Within transition-state theory on rev-vdW-DF2//r2SCAN+rVV10, tricarbonyl(trimethylenemethane)ruthenium adsorbed on a full inhibitor layer of dichlorodimethylsilane (bound by SiMe2Cl2 → SiC2H6Cl* + Cl*; 1.7 per nm²), less one molecule per cell, on pristine (100) surface of TiN (lateral cell area 1.78 nm², under 10 Pa of gas) (remark: not checked against measurements; its electronic state is in doubt; with estimated vibrations) is found to have a log10 of the equilibrium fractional coverage by the intact molecule, ignoring reactions (250 °C) of -6.4. Within transition-state theory on rev-vdW-DF2//r2SCAN+rVV10, tricarbonyl(trimethylenemethane)ruthenium adsorbed on a full inhibitor layer of thiophene (bound by thiophene → C4H3S* + ½ H2; 4.7 per nm²) on bare Cu(111) surface (lateral cell area 1.48 nm², under 10 Pa of gas) (remark: not checked against measurements; with estimated vibrations) is found to have a log10 of the equilibrium fractional coverage by the intact molecule, ignoring reactions (250 °C) of -10.1. (diisopropylamino)silane adsorbed on a full inhibitor layer of aniline (bound by aniline → C6H6N* + ½ H2; 2.7 per nm²) on bare W(110) surface (lateral cell area 1.48 nm², under 10 Pa of gas) was studied in transition-state theory on r2SCAN+rVV10 (remark: not checked against measurements; the inhibitors move aside, over an unknown barrier; with estimated vibrations), where its log10 of the equilibrium fractional coverage by the intact molecule, ignoring reactions (250 °C) equals 0.0. Within transition-state theory on HSE06-D3(BJ)//r2SCAN+rVV10, MoO2Cl2 adsorbed on a full inhibitor layer of (dimethylamino)dimethyl(3,3,3-trifluoropropyl)silane (bound by SiMe2(C2H4CF3)(NMe2) + H* → SiC5H10F3* + C2H7N; 2.1 per nm²), less one molecule per cell, on amorphous SiO₂ with 4.1×10¹⁴ OH/cm² (lateral cell area 1.45 nm², under 10 Pa of gas) (remark: not checked against measurements; one patch of a glass that a learned potential made; the slab has a lower form; with estimated vibrations) is found to have a log10 of the equilibrium fractional coverage by the intact molecule, ignoring reactions (400 °C) of -8.2. Within transition-state theory on r2SCAN+rVV10, HfCl4 adsorbed on HfO₂ (amorphous, 6.7 surface F per nm²) (lateral cell area 1.19 nm², under 10 Pa of gas) (remark: not checked against measurements; includes a rearrangement of the surface; one patch of a glass that a learned potential made; the slab has a lower form) is found to have a log10 of the equilibrium fractional coverage by the intact molecule, ignoring reactions (250 °C) of 0.0. RuO4 adsorbed on a full inhibitor layer of octylphosphonic acid (bound by OctPO3H2 → PC8H18O3* + ½ H2; 5.7 per nm²), less one molecule per cell, on bare Ru(0001) surface (lateral cell area 1.57 nm², under 10 Pa of gas) was studied in transition-state theory on r2SCAN+rVV10 (remark: not checked against measurements; the adsorbed precursor is ionized, so this holds only at about one per cell; the reference layer relaxed to a lower form; with estimated vibrations), where its log10 of the equilibrium fractional coverage by the intact molecule, ignoring reactions (250 °C) equals 0.0. Si3H8 adsorbed on Si0.5Ge0.5(100)-(2×1), with one Cl on each dimer atom (1.22 nm² cell, gas at 10 Pa) was studied in transition-state theory on r2SCAN+rVV10 (remark: not checked against measurements; one random arrangement of the alloy), where its log10 of the equilibrium fractional coverage by the intact molecule, ignoring reactions (250 °C) equals -9.8. Within transition-state theory on optB88-vdW//r2SCAN+rVV10, (cyclopentadienyl)indium adsorbed on a full inhibitor layer of (dimethylamino)trimethylsilane (bound by SiMe3(NMe2) → SiC5H14N* + ½ H2; 2.0 per nm²), less one molecule per cell, on bare Mo(110) surface (lateral cell area 1.54 nm², under 10 Pa of gas) (remark: not checked against measurements; with estimated vibrations) is found to have a log10 of the equilibrium fractional coverage by the intact molecule, ignoring reactions (250 °C) of 0.0. Within transition-state theory on r2SCAN+rVV10, tricarbonyl(trimethylenemethane)ruthenium adsorbed on a full inhibitor layer of butanethiol (bound by BuSH + NH2* → C4H9S* + NH3; 3.4 per nm²) on Si(100)-(2×1), with one NH2 and one H on each dimer, and every NH2 on the same side of the row (1.18 nm² cell, gas at 10 Pa) (remark: not checked against measurements; with estimated vibrations) is found to have a log10 of the equilibrium fractional coverage by the intact molecule, ignoring reactions (250 °C) of -9.9. (cyclopentadienyl)tris(dimethylamido)hafnium adsorbed on a full inhibitor layer of octylphosphonic acid (bound by OctPO3H2 + NH2* → PC8H18O3* + NH3; 4.3 per nm²) on amorphous Si3N4 with 4.3 NH2 and 4.3 NH per nm² (1.16 nm² cell, gas at 10 Pa) was studied in transition-state theory on HSE06-D3(BJ)//r2SCAN+rVV10 (remark: not checked against measurements; one patch of a glass that a learned potential made; the slab has a lower form; with estimated vibrations), where its log10 of the equilibrium fractional coverage by the intact molecule, ignoring reactions (250 °C) equals -10.1. MoCl5 adsorbed on a full inhibitor layer of phenylphosphonic acid (bound by PhPO3H2 + OH* → PC6H6O3* + H2O; 3.6 per nm²), less one molecule per cell, on amorphous Al₂O₃ with 7.2×10¹⁴ OH/cm² (lateral cell area 1.11 nm², under 10 Pa of gas) was studied in transition-state theory on HSE06-D3(BJ)//r2SCAN+rVV10 (remark: not checked against measurements; one patch of a glass that a learned potential made; the reference layer relaxed to a lower form; the slab has a lower form; with estimated vibrations), where its log10 of the equilibrium fractional coverage by the intact molecule, ignoring reactions (400 °C) equals -5.8. Tricarbonyl(trimethylenemethane)ruthenium adsorbed on a full inhibitor layer of butylphosphonic acid (bound by BuPO3H2 + OH* → PC4H10O3* + H2O; 3.4 per nm²), less one molecule per cell, on model native oxide of Mo: a-MoO₃, 4.1 OH nm⁻² (lateral cell area 1.46 nm², under 10 Pa of gas) was studied in transition-state theory on HSE06-D3(BJ)//r2SCAN+rVV10 (remark: not checked against measurements; a structure isn't fully relaxed; one patch of a glass that a learned potential made; the reference layer relaxed to a lower form; with estimated vibrations), where its log10 of the equilibrium fractional coverage by the intact molecule, ignoring reactions (250 °C) equals -8.7.